First-principles data

When the recoil ejection of O from the surface of fluorinated monoclinic HfO2(001), with 7.6 bridging F per nm² (single recoil event of 10.74 eV, O knocked outward at 0° to the surface normal, starting 0.21 Å below the highest atom, 2 O-Hf bonds to the substrate, 1.06 nm² supercell at 0 K) is calculated with r2SCAN molecular dynamics, the greatest force pulling the O back is 6.61 eV/Å, the rise of the O at the greatest force is 0.89 Å, the angle of its flight from the normal (as the O comes clear) is 21 degrees, the kinetic energy of its lateral motion (as the O comes clear) is 0.12 eV, the kinetic energy of the slab (as the O comes clear) is 0.21 eV and the largest displacement in the slab (as the O comes clear) is 0.21 Å. We ran ωB97M-V//ωB97X-D3(BJ) on the RhBr(CO)<sub>2</sub>⁻ + CO⁺ ion-pair channel of gas-phase RhBr(CO)<sub>3</sub> under electron impact (remark: not checked against measurements) and found that its thermochemical threshold energy at 0 K is 13.29 eV. We ran DFT (PBEsol) on Mn impurity at the (11-23) symmetric tilt boundary with [1-100] tilt axis in hexagonal close-packed Ru (1 solute atom per 0.83 nm²) (remark: only its sign in r2SCAN was checked against measurements) and found that its Rice-Wang change in the work of separation per solute atom (negative if embrittling) (solute at its most stable site on either fracture surface) is -0.37 eV. We ran r2SCAN meta-GGA on an In atom (with a share of the trapped electrons; neighbours O at 2.12, 2.14 and 2.19 Å; nearest metal Zn at 2.57 Å; 3.12 Å from the defect) at interstitial H (charge -1; as a hydroxyl; nearest metals Zn at 2.6 Å, In at 2.7 Å, Ga at 2.7 Å, Zn at 2.8 Å and Ga at 2.9 Å) in low-density a-InGaZnO<sub>4</sub> (ρ = 4.75 g/cm³) (remark: such values missed their lab check, which had only other elements; a learned potential made the glass; metals trap two of the electrons, and in HSE06 such forms are almost never as stable as charge +1; includes a lasting rearrangement of the glass) and found that its quadrupole coupling C_Q of ¹¹⁵In is -403 MHz and its field-gradient asymmetry η is 0.63. We ran RPBE ΔSCF on r2SCAN+rVV10 geometries on a surface Al atom (bonded to 6 Ru and 4 Al, and to Ga of the adsorbate; 0.1 Å below the adsorbate-free surface's top heavy atom) beside intact adsorbed GaEt3 on bare RuAl(110) (coverage 1.00 per nm²) (remark: its lab check passed, but had no case like this; partly dissociated, with a bond stretched by over 18%; its calibration, in a metal, may not carry over; at best metastable, as a reacted form is lower) and found that its core-level Al 2p3/2 binding energy (from the Fermi level, calibrated to one measured line) is 71.88 eV. We ran r2SCAN+rVV10 on NF2 adsorbed on bare Cu(111) (coverage 1.14 per nm², intact) and found that its net Bader charge on the adsorbate is -0.68 e, its work function change on adsorption is 0.31 eV and its magnitude of the adsorbate's Hirshfeld spin moment is 0.00 μB. We ran ωB97X-D3(BJ) on the oxidative addition of CH<sub>4</sub> to Ir(acac)(CO)<sub>2</sub> to form IrH(acac)(CH<sub>3</sub>)(CO)<sub>2</sub> in the gas phase (acac: acetylacetonate) (remark: a species has a lower, rearranged form) and found that its reaction entropy at 298 K and 1 bar is -127.2 J/(mol K) and its zero-point contribution to the reaction enthalpy is 2.2 kJ/mol. We ran r2SCAN meta-GGA on a Ga atom (bonded to 5 O; 2.91 Å from the defect) at an O vacancy holding one H (charge -1; as H on metal; the missing O was bonded to 3 Ga; nearest metals Ga at 1.3 Å, Ga at 1.6 Å, Ga at 2.6 Å, Ga at 3.5 Å and Ga at 3.5 Å) in amorphous Ga2O3 (remark: not checked against measurements; a learned potential made the glass; metals trap two of the electrons, and in HSE06 such forms are almost never as stable as charge +1; without the cell's charged background, about 0.2 eV higher per unit of positive charge; with the core hole its sign may differ) and found that its initial-state Ga 1s binding-energy shift (relative to its element's mean in the defect-free film) is -0.03 eV and its initial-state Ga 1s binding-energy shift (relative to the same atom without the defect) is 0.09 eV. We ran harmonic transition-state theory on r2SCAN+rVV10//rev-vdW-DF2 on Al(CH<sub>3</sub>)<sub>3</sub>Br* → Al(CH<sub>3</sub>)<sub>2</sub>Br* + CH<sub>3</sub>* on Al-terminated Al<sub>3</sub>Ta(110) (remark: the same calculation in rev-vdW-DF2 missed its lab check on barriers) and found that its log10 of the forward rate constant in s⁻¹ (200 °C) is 8.0, its log10 of the forward rate constant in s⁻¹ (300 °C) is 8.9, its log10 of the forward rate constant in s⁻¹ (400 °C) is 9.5 and its log10 of the backward rate constant in s⁻¹ (300 °C, per site at unit coverages) is 2.9. When the reaction Al* + 3 F* + 3 Zn(C2H5)2(g) → Al vacancy + Al(C2H5)3(g) + 3 ZnF(C2H5)(g) at a top Al atom (originally bonded to 5 F) on alpha-AlF<sub>3</sub> (01-12), 5-fold coordinated site (1.92 nm² supercell) is calculated with rev-vdW-DF2//r2SCAN+rVV10 (remark: r2SCAN+rVV10 missed its lab check on which materials etch), the overall reaction energy per atom removed is 6.95 eV. When tetragonal PbTiO<sub>3</sub>, 180° DW, (100) wall plane, V_O at the wall (under SrTiO<sub>3</sub> epitaxial constraint on a and b, charge state +2, defect at (0.5, 0.5, 0) in paraelectric-cell coordinates, wall area per defect 145 Å², wall advancing as a flat plane) is calculated with r2SCAN on r2SCAN+rVV10 geometries (remark: not checked against measurements; uncorrected for its images' field, which can attract the wall), the barrier for the wall to step through the defect (easier direction) is 0.498 eV, the barrier for the wall to step through the defect (harder direction) is 0.499 eV, the highest overall climb for the wall to pass the defect (easier direction) is 1.116 eV and the highest overall climb for the wall to pass the defect (harder direction) is 1.117 eV. When an N atom (in C2H6N; bonded to 2 C, and to 2 Mo of the surface) of the adsorbed product of the step Ti(NMe2)4 → Ti(NMe2)3* + NMe2* on O-covered Mo(110) (0.50 ML, threefold sites, 2×1) (adsorbed at a surface density of 0.89 × 10¹⁴ per cm²) is calculated with r2SCAN on r2SCAN+rVV10 geometries (remark: the product may have lower forms), the Bader charge of N (ground state) is -1.20 e, the Bader charge of N (with the core hole, counting its charge) is -1.18 e and the adsorbate's gain of Bader electrons with the core hole (which overstates the charge transfer) is 0.63. We ran HSE06 on r2SCAN+rVV10 geometries on the 180° domain wall on (11-20) in wurtzite InN (the armchair inversion boundary, at +2% biaxial strain across the polar axis) (remark: not checked against measurements) and found that its wall energy is 207.9 mJ/m² and its barrier for the whole wall to move one step is 167.4 mJ/m². When the BN/Ir(111) adsorption system is calculated with r2SCAN+rVV10//rev-vdW-DF2 (remark: the same calculation in rev-vdW-DF2 missed its lab check), the formation energy (against BH3(g), NH3(g) and H2(g)) is -0.64 eV. We ran HISS + transition-state theory with a kT/h prefactor on a regular Al-O bond near the interface of Al2O3 on Al0.25Ga0.75N(0001) (1.6 Å into the amorphous Al2O3 from interface 1, the Ga face, (0001), of Al0.25Ga0.75N against Al2O3, total charge 0, reaction: among the atoms of Al-O + H2O, a step that breaks Ga-O, O-Al, O-Al, Al-O and O-H and forms Ga-O, Al-O, O-H, O-Al, Al-O, Al-O and Al-O) (remark: one path at one site in one model; a more direct path may be much lower; not checked against measurements) and found that its log10 of the zero-point-corrected forward rate per second (at 125 °C) is 5.4, its log10 of the zero-point-corrected forward rate per second (at 400 °C) is 8.7, its log10 of the zero-point-corrected reverse rate per second (at 125 °C) is -2.4 and its log10 of the zero-point-corrected reverse rate per second (at 400 °C) is 4.1. We ran TASK on an O vacancy with added NH near the interface of Si4O5N2 on Si(001) (0.3 Å from interface 1 on the amorphous Si<sub>4</sub>O<sub>5</sub>N<sub>2</sub> side) (remark: one site in one model; a metastable level in HSE06; the passivant doesn't stay bonded at the defect; its rebonding leaves an atom further out short of a bond; the same calculation in HSE06 missed its lab check) and found that its transition level above valence band of Si (-1/-2) is 0.90 eV. When *CH<sub>3</sub>N(CH<sub>2</sub>)CH<sub>2</sub>CH<sub>2</sub>N(CH<sub>3</sub>)CH<sub>3</sub> → *CH<sub>3</sub>N(CH)CH<sub>2</sub>CH<sub>2</sub>N(CH<sub>3</sub>)CH<sub>3</sub> + *H on the Al/Ni-terminated NiAl(110) facet is calculated with rev-vdW-DF2, the C-H distance in the transition state (breaking bond) is 1.77 Å, the magnitude of the transition state's imaginary frequency (rigid slab) is 787 cm-1, the net Bader charge on the adsorbate in the transition state is -1.16 e and the zero-point correction to the forward barrier is -0.18 eV. We ran r2SCAN+rVV10 on the reaction Hf-O + H2O → Hf-OH + H-O of one molecule with one Hf-O bond in amorphous HfSiO<sub>4</sub> network (for one 2.1 Å Hf–O bond chosen for its low-energy transition state, attacked Hf coordinated by 5 O, leaving O by 3 Hf, Hf–O–Hf angles 97° and 108° to that bond) (remark: barely checked against measurements; a learned potential made the glass; probably about 0.2 eV too low, to judge by coupled cluster on molecules; the search is unsure in glasses with a metal; the attacked bond doesn't fully break) and found that its transition-state energy (relative to the free gas and the empty glass) is -0.79 eV and its activation barrier (from the molecule's lowest state beside the bond) is 0.47 eV. When Mo/Si-terminated A15 Mo3Si(100) with 8.4 O atoms per nm², deposited at random and annealed (2-sample average, 95 Å² lateral cell) is calculated with PBEsol + Boltzmann transport (remark: the same calculation in r2SCAN missed its lab check on pure metals), the diffuseness 1 - p of electron scattering (share of drift momentum lost, 0 if specular) is 0.697, the added resistivity times thickness per surface of a thick film (averaged over current directions) is 13.82 μΩ cm nm, the added resistivity times thickness per surface of a thick film (current along the less resistive of two perpendicular surface axes) is 13.13 μΩ cm nm and the added resistivity times thickness per surface of a thick film (current along the more resistive of two perpendicular surface axes) is 14.53 μΩ cm nm. When the reaction O-AlCl2* + H2O + H2O → O-AlCl(OH)* + HCl + H2O (co-reactant's ligand exchange; following O-H* + AlCl3 → O-AlCl2* + HCl; the grafted Al is bonded to one O and one OH of the surface) on alpha-cristobalite SiO<sub>2</sub> (101) surface, single silanol coverage 4.9 /nm² (1.63 nm² supercell) is calculated with r2SCAN+rVV10 (remark: the saddle covers only part of the step), the H-O distance at the transition state (a bond that the reaction forms) is 1.14 Å, the H-Cl distance at the transition state (a bond that the reaction forms) is 1.81 Å, the Al-O distance at the transition state (a bond that the reaction forms) is 1.76 Å, the O-H distance at the transition state (a bond that the reaction breaks, shorter of two) is 1.05 Å, the O-H distance at the transition state (a bond that the reaction breaks, longer of two) is 1.28 Å and the Al-Cl distance at the transition state (a bond that the reaction breaks) is 3.51 Å. We ran PBE0-D3(BJ)//ωB97X-D3(BJ) on the gas-phase ion-pair formation e⁻ + SbH2Et → SbHEt⁺ + H⁻ + e⁻ (remark: not checked against measurements) and found that its thermochemical threshold energy at 0 K is 9.85 eV. When fluorine incorporated in place of oxygen in an amorphous oxide of In, Ga and Zn in the atomic ratio 4:1:1 (O site, first-shell In at 2.12, 2.15, 2.17 and 2.20 Å in the undefected cell) is calculated with DD-PBE0 (remark: a learned potential made the glass; not checked against measurements; one site in one model; includes a lasting rearrangement of the glass), the transition level below conduction band (+1/-1) is -0.74 eV. When a 4-layer stack of BN in Ab Ca Ac Ca stacking (stacking sequence read from the bottom up, capital letters denote anions) is calculated with optB86b-vdW (remark: not checked against measurements), the mean electrostatic potential at layer 2's atoms minus layer 1's (from the bottom) is -114.7 mV, the mean electrostatic potential at layer 3's atoms minus layer 2's (from the bottom) is -2.2 mV and the mean electrostatic potential at layer 4's atoms minus layer 3's (from the bottom) is -23.7 mV. We ran HISS + transition-state theory with a kT/h prefactor on an O vacancy near the interface of Al2O3 on Ga-terminated GaAs(001) (0.1 Å into the amorphous Al2O3 from interface 1, the upper cation-terminated (001) face of GaAs against Al2O3, total charge 0, reaction: the O vacancy + H2 → 2 H on its cations) (remark: one path at one site in one model; not checked against measurements) and found that its log10 of the zero-point-corrected forward rate per second (at 125 °C) is 10.5, its log10 of the zero-point-corrected forward rate per second (at 400 °C) is 11.7, its log10 of the zero-point-corrected reverse rate per second (at 125 °C) is -7.1 and its log10 of the zero-point-corrected reverse rate per second (at 400 °C) is 1.3.